{"compound": "O4ScTa", "space_group": "P-4m2, no. 115", "method": "GW (G₀W₀@PBE)", "computed band gap [eV]": 3.83}